Computed values

| compound | space group | case | theory | remark | result |
|---|---|---|---|---|---|
| an extra Ir atom in phosphosilicate glass with one P to eight Si | - | Fermi level at mid-gap | r²SCAN | not checked against measurements; the glass is a bond-switching model | thermodynamically stable charge state 0.00 e |
| an extra Rh atom in amorphous In2O3 | - | Fermi level at mid-gap | DD-PBE0 on r²SCAN geometries | not checked against measurements; a learned potential made the glass; charge or spin leaves the guest in some cells; an electronic state is unsure | thermodynamically stable charge state 3 e |
| an extra Sn atom in hydrogenated amorphous silicon carbonitride (SiCN:H) with 21% H | - | Fermi level at mid-gap | r²SCAN | not checked against measurements; the glass is a bond-switching model; no lower charge was tried; the guest binds to a flaw of the glass in some cells | thermodynamically stable charge state 0.00 e |
| gallium(III) nitride | P6_3mc, No. 186 | substitutional Ca on the Ga site at a pure-edge threading dislocation (b = a), Burgers vector 1/3⟨11-20⟩, line along [0001], glide plane (1-100), core structure: 8 ring, one defect per 10.4 Å of line | HSE06 on r²SCAN geometries | not checked against measurements | most stable charge state at the dislocation core with the Fermi level at mid-gap -1 e; most stable charge state in the bulk with the Fermi level at mid-gap -1 e; charge transition level ε(0/-1) at the dislocation core, relative to the bulk VBM 1.13 eV; +1/0 charge-state transition energy in the bulk crystal, away from the dislocation, referenced to the bulk valence band edge 0.03 eV; 0/-1 charge-state transition energy in the bulk crystal, away from the dislocation, referenced to the bulk valence band edge 0.25 eV |
| an extra Ni atom in hydrogenated amorphous silicon, with 10% H | - | Fermi level at mid-gap | r²SCAN+rVV10 on r²SCAN geometries | not checked against measurements; a learned potential made the glass | thermodynamically stable charge state 0.00 e |
| gallium(III) arsenide | F-43m, No. 216 | germanium on the gallium sublattice at the Ga-core 90° Shockley partial dislocation, Burgers vector 1/6⟨112⟩, line along ⟨110⟩, glide plane (111), core structure: glide set, with the double-period reconstruction, one defect per 16.0 Å of line | HSE06 on r²SCAN geometries | not checked against measurements | most stable charge state at the dislocation core with the Fermi level at mid-gap 1 e; most stable charge state in the bulk with the Fermi level at mid-gap 1 e |
| densified a-SiO2 with one extra Rh atom | - | Fermi level in the centre of the gap | r²SCAN+rVV10 on r²SCAN geometries | not checked against measurements; the glass is a bond-switching model | thermodynamically stable charge state 1 e |
| an extra Ge atom in amorphous sp²-bonded BN | - | Fermi level at mid-gap | PBEsol on r²SCAN geometries | not checked against measurements; the glass is a bond-switching model; no lower charge was tried; the guest binds to a flaw of the glass in some cells | thermodynamically stable charge state 0.00 e |